We ran RPBE ΔSCF on r2SCAN+rVV10 geometries on a Cl atom (in Cl4Ta; bonded to Ta, and to 2 Ta of the surface; one of 2 alike) of the adsorbed product of the step TaCl5 → TaCl4* + Cl* on uncovered (110) face of tantalum (adsorbed at a surface density of 0.81 × 10¹⁴ per cm²) (remark: its lab check passed, but had no case like this; the product may have lower forms) and found that its Cl 2p3/2 BE (vs. E_F, one-point calibration to experiment) is 199.71 eV.
When a Cl atom (bonded to 2 Zr of the surface) of reacted SiMe3Cl (split into C3H9Si (on O) and Cl (on Zr)) on bare (001) surface of monoclinic ZrO2 (adsorbed at a surface density of 0.93 × 10¹⁴ per cm²) is calculated with r2SCAN ΔSCF on r2SCAN+rVV10 geometries (remark: its lab check passed, but had no case like this; the surface is metastable, as it has a lower form; other products may be lower), the Cl 2p3/2 core ionization energy (relative to the vacuum level of the surface with no adsorbate, calibrated using one experimental peak) is 204.10 eV.
When a Cl atom (bonded to Mo; accepting an H bond from O; one of 2 alike) of intact adsorbed MoCl5 on (101) face of alpha-cristobalite SiO2 with 2.4 O-bound trimethylsilyl groups and 2.4 OH groups per square nanometre (adsorbed at a surface density of 0.61 × 10¹⁴ per cm²) is calculated with r2SCAN ΔSCF on r2SCAN+rVV10 geometries (remark: its lab check passed, but had no case like this; one of several forms of this termination), the Cl 2p3/2 core ionization energy (relative to the vacuum level of the surface with no adsorbate, calibrated using one experimental peak) is 203.72 eV.
When a Cl atom (bonded to Ge; one of 3 alike) of intact adsorbed GeCl4 on Ru(0001)-p(2×2)-O (θ = 1/4, hcp sites) (adsorbed at a surface density of 0.99 × 10¹⁴ per cm²) is calculated with r2SCAN ΔSCF on r2SCAN+rVV10 geometries (remark: its lab check passed, but had no case like this; at best metastable, as a reacted form is lower), the Cl 2p3/2 BE (vs. E_F, one-point calibration to experiment) is 199.26 eV.
We ran PBEsol ΔSCF on r2SCAN+rVV10 geometries on a Cl atom (bonded to Al, and to Hf of the surface) of intact adsorbed AlMeCl2 on OH-terminated amorphous HfO2 (6.7 OH nm⁻²) (adsorbed at a surface density of 0.84 × 10¹⁴ per cm²) (remark: its lab check passed, but had no case like this; one small patch, and a learned potential made the glass; partly dissociated, with a bond stretched by over 18%) and found that its Cl 2p3/2 core ionization energy (relative to the vacuum level of the surface with no adsorbate, calibrated using one experimental peak) is 202.54 eV.
We ran HSE06 ΔSCF on r2SCAN+rVV10 geometries on a Cl atom (bonded to Al of the surface) of the adsorbed product of the step SiCl3* → SiCl2* + Cl* (earlier: Si2Cl6 dissociates at its bond to SiCl3; SiCl3 = trichlorosilyl) on bare α-Al2O3 (0001) substrate (adsorbed at a surface density of 0.73 × 10¹⁴ per cm²) (remark: its lab check passed, but had no case like this; the product may have lower forms) and found that its Cl 2p3/2 core ionization energy (relative to the vacuum level of the surface with no adsorbate, calibrated using one experimental peak) is 203.62 eV.
When a Cl atom (in Cl3Ti; bonded to Ti) of the adsorbed product of the step N-H* + TiCl4 → N-TiCl3* + HCl on AlN(10-10), with one NH2 on each top Al and one H on each top N (coverage 1.08 per nm²) is calculated with PBEsol ΔSCF on r2SCAN+rVV10 geometries (remark: its lab check passed, but had no case like this; the product may have lower forms), the Cl 2p3/2 core ionization energy (relative to the vacuum level of the surface with no adsorbate, calibrated using one experimental peak) is 201.44 eV.
When a Cl atom (bonded to Mo; Cl-Mo 2.25 Å; one of 2 alike) of intact adsorbed MoOCl4 on hydrogen-passivated Si(100)-2×1 surface with a single H on every dimer atom (adsorbed at a surface density of 0.85 × 10¹⁴ per cm²) is calculated with HSE06 ΔSCF on r2SCAN+rVV10 geometries (remark: its lab check passed, but had no case like this; partly dissociated, with a bond stretched by over 18%; at best metastable, as a reacted form is lower; a bond of the surface opens; less sure, as electrons probably drifted into a level that the hole pulls down), the Cl 2p3/2 core ionization energy (relative to the vacuum level of the surface with no adsorbate, calibrated using one experimental peak) is 203.51 eV.
We ran PBEsol ΔSCF on r2SCAN+rVV10 geometries on a Cl atom (bonded to B, and to Co of the surface; one of 3 alike) of intact adsorbed BCl3 on uncovered (0001) face of cobalt (adsorbed at a surface density of 1.19 × 10¹⁴ per cm²) (remark: its lab check passed, but had no case like this; at best metastable, as a reacted form is lower) and found that its Cl 2p3/2 BE (vs. E_F, one-point calibration to experiment) is 199.17 eV.
When a Cl atom (bonded to Ir of the surface) of reacted SOCl2 (split into ClOS (on Ir and O) and Cl (on Ir)) on Ir(111)-(2×2) with 0.25 ML of O in fcc sites (adsorbed at a surface density of 0.98 × 10¹⁴ per cm²) is calculated with r2SCAN ΔSCF on r2SCAN+rVV10 geometries (remark: other products may be lower), the Cl 2p3/2 BE (vs. E_F, one-point calibration to experiment) is 197.51 eV.